Simulation summary

Formula & Space group & Case & Functional & Remark & Result & observed \\
\hline
monoclinic Zr3Ti4N7 & No. 12 & - & PBEsol & - & a 10.25 angstrom; length of lattice vector b 3.088 angstrom; cell parameter along the c axis 9.286 angstrom & - \\
orthorhombic PdNiSi2 & No. 31 & - & PBEsol & - & a 3.388 angstrom; length of lattice vector b 5.371 angstrom; cell parameter along the c axis 5.830 angstrom; D_calc 6.927 g/cm^3; mean distance to the closest neighbouring atom 2.333 angstrom; smallest interatomic separation 2.332 angstrom & - \\
Li2O & Fm-3m & (111) surface, 15.9 Å film & PBE+D3(BJ) & - & γ_surf 1.0 J/m2 & - \\
trigonal In4Ga3AlN8 & No. 156 & neutral In-site vacancy (VIn) (site 2 of 4), 48 atoms/cell & PBEsol & doubtful: the moment doesn't fit the electron count, so bands are partly filled on this k-mesh & computed energy of the lowest unoccupied state relative to the highest occupied state 0.000 eV & - \\
monoclinic Ag2CuSn(010) surface & No. 11 & 7.0 Å thick & PBEsol+D3(BJ) & - & work function 4.5 eV & - \\
C38-type manganese aluminum germanide(100) surface & - & 9.6 Å thick & r²SCAN & - & average DOS within approximately ±0.2 eV of the Fermi level 0.386 states/eV per atom; spin polarization near the Fermi level -29.43 %; largest single-site spin moment (m_max) 3.239 μB & - \\
theta-alumina(001) surface & - & 5.5 Å thick & PBE & - & ionisation energy 6.5 eV & - \\
monoclinic In2Sb2S3Te3 & No. 8 & - & PBE+D3(BJ) & - & mean interlayer d-spacing 9.461 angstrom & - \\
MgGeO3 & C2/m & (001) surface, 5.9 Å film & PBE & - & γ_surf 0.8 J/m2 & - \\
ilmenite-type zinc metastannate & - & Bi replacing Sn (BiSn), 1 of 8 replaced & PBEsol & - & largest single-site spin moment (m_max) 0.142 μB & - \\
orthorhombic NaGe2N3 & No. 36 & - & PBE & - & volume 13 Å³ per atom & - \\
cubic Al3GaN4 & No. 215 & - & PET-OMAD-S (machine-learned potential) & - & alloy formation enthalpy from the F-43m parent compounds GaN and AlN -2.099 meV/atom & - \\
trigonal Mn3Ni6InGa2(10-10) surface & No. 164 & 7.2 Å thick & PET-OMat-S (machine-learned potential) & - & γ_surf 1.7 J/m2 & - \\
Ag & Im-3m & - & PBE & doubtful & average DOS within approximately ±0.4 eV of the Fermi level 0.276 states/eV per atom & - \\
monoclinic In3GaTe2Se2 & No. 8 & - & PBE+D3(BJ) & - & a 17.26 angstrom; length of lattice vector b 4.099 angstrom; cell parameter along the c axis 7.113 angstrom; D_calc 5.533 g/cm^3; mean distance to the closest neighbouring atom 2.652 angstrom; interaxial angle β in the conventional cell 99.36 degrees & - \\
tetragonal trinickel tetrasulfide & No. 141 & Cu replacing Ni (CuNi) (4-fold site), 1 of 12 replaced & SevenNet-0 (machine-learned potential) & - & energy of substitution 0.7 eV & - \\
AuCd & R-3m & neutral Cd vacancy, 32-atom cell, Au-rich & PET-OMat-S (machine-learned potential) & - & formation energy E_f 0.3 eV & - \\
trigonal AlGaSb2 & No. 156 & - & PBEsol & - & computed energy gap 0.1 eV & - \\
monoclinic AuCu3Sn4(010) surface & No. 12 & 10.7 Å thick & LDA & doubtful: it includes the strain energy of another functional's geometry & γ_surf 1.1 J/m2 & - \\
orthorhombic BiSbCl8 & No. 71 & - & PET-OMat-S (machine-learned potential) & doubtful: it includes the strain energy of another functional's geometry & heat of formation -0.9 eV/atom & - \\
orthorhombic TiNiSi2(100) surface & No. 31 & 3.8 Å thick & LDA & - & work function 4.7 eV & - \\
trigonal HfNbAlC & No. 164 & - & PBE & - & a 3.199 angstrom; cell parameter along the c axis 14.14 angstrom & - \\
orthorhombic GeSiO4 & No. 65 & Fe replacing Si (FeSi), 1 of 4 replaced & B3LYP & - & computed largest gap near E_F 2.244 eV; computed energy of the lowest unoccupied state relative to the highest occupied state 2.244 eV; total spin moment per cell 2 μB; largest single-site spin moment (m_max) 1.817 μB & - \\
monoclinic SnPtTe4 & No. 10 & neutral Te-on-Pt antisite defect (TePt), 24-atom simulation cell, with respect to the elemental phases & PBE & doubtful: it includes the strain energy of another functional's geometry & formation energy E_f 1.9 eV & - \\
alpha-lithium aluminate(11-20) surface & - & 8.4 Å thick & PBE & - & CBM depth below vacuum 2.3 eV & - \\
trigonal TaWMo(11-20) surface & No. 156 & 11.3 Å thick & PBE & - & γ_surf 2.9 J/m2 & - \\
monoclinic niobium oxide diiodide & No. 5 & - & PET-OMAD-S+D3(BJ) (machine-learned potential) & - & volume 25 Å³ per atom & - \\
RuNi2Si6 & I4/mmm & (100) surface, 3.9 Å film & PBE & - & work function 4.5 eV & - \\
trigonal CuNiTe2 & No. 164 & - & PBE & - & average DOS within approximately ±0.2 eV of the Fermi level 0.604 states/eV per atom; average band velocity magnitude at E_F 6.053 10⁵ m/s; isotropic shear modulus μ (Hill approximation) 28.27 GPa; modulus of elasticity (Hill average) 76.42 GPa; second-order elastic constant C11 131.8 GPa; second-order elastic constant C12 72.67 GPa & - \\
triclinic Sb4Se3Te3(110) surface & No. 2 & 14.0 Å thick & PBE & - & computed energy gap 0.4 eV & bulk Sb2Se1.5Te1.5 (alloy): optical gap 0.09 eV (optical properties) \\
Fe2CoNiB2 & Fmm2 & - & PET-OMat-S (machine-learned potential) & without LO-TO splitting & highest optical phonon frequency at Γ 528 cm-1 & - \\
rhombohedral gallium(II) sulfide & No. 166 & neutral S-site vacancy (VS), 28-atom simulation cell, S-rich chemical potentials & LDA & doubtful: it includes the strain energy of another functional's geometry & formation energy E_f 3.4 eV & - \\